First-principles data

crystal & system & theory & remark & result \\
\hline
hydrogenated amorphous carbon (a-C:H) with 36% H (modelled as C96H54) & reaction C=C + H2O → C(OH)-CH of one molecule with one C=C bond, at one 1.35 Å bond picked for a low transition state, with the attacked C bonded to 3 C, and the double bond's other C to 3 C at angles of 109° and 115° to the bond & rev-vdW-DF2 on r2SCAN+rVV10 geometries & barely checked against measurements; the glass is a bond-switching model; probably about 0.2 eV too low, to judge by coupled cluster on molecules & TS energy (relative to the isolated molecule and bare glass) 1.63 eV; activation energy relative to the molecule's lowest-energy state next to the bond 1.74 eV \\
the gas-phase dissociative electron attachment e⁻ + SiCl2(SH) → SiCl(SH) + Cl⁻ & - & CCSD(T)//ωB97X-D3(BJ) & not checked against measurements & thermochemical threshold E$_{th}$(0 K) -0.77 eV \\